Simulation summary

aluminum nitride, interstitial iron (Fe_i), q = +2 | r2SCAN | distance from Fe to N (the 3 nearest N): 2.07 Å | stretching force constant between Fe and N (the 3 nearest N): 6.4 eV/Å² | distance from Fe to N (the 4th to 6th nearest N): 2.15 Å | stretching force constant between Fe and N (the 4th to 6th nearest N): 3.3 eV/Å² | distance from Fe to Al (the 3 nearest Al): 2.18 Å | stretching force constant between Fe and Al (the 3 nearest Al): 11.1 eV/Å²
wurtzite GaN (P63mc), Fe on Ga's site, neutral, 5 unpaired electrons | HSE06 | distance from Fe to N (the 4 nearest N): 1.97 Å | stretching force constant between Fe and N (the 4 nearest N): 8.2 eV/Å²
BN (F-43m), Fe on B's site, charge +1 | PBEsol (remark: from a small supercell, whose images affect the defect strongly) | distance from Fe to N (the 4 nearest N): 1.74 Å | stretching force constant between Fe and N (the 4 nearest N): 23.6 eV/Å²
β-silicon nitride, iron atom occupying a silicon lattice site (Fe_Si), defect charge -1, spin magnetic moment 5 μB | r2SCAN | distance from Fe to N (the 4 nearest N): 1.89 Å | stretching force constant between Fe and N (the 4 nearest N): 12.8 eV/Å²